Computed values

r2SCAN+rVV10 run on a free-standing (011) film of 10 cation layers cut from polar orthorhombic (Pca21) HfO2, polar axis c, bare (remark: not checked against measurements; includes the effect of the field from its faces' net charge; it may have no barrier to the lower form; only metastable) finished: excess stress per face along the cell's 5.22 Å edge (positive if tensile) = -2.19 N/m, excess stress per face perpendicular to the cell's 5.22 Å edge (positive if tensile) = 2.19 N/m, magnitude of the shear excess stress per face along the cell's 5.22 Å edge = 0.52 N/m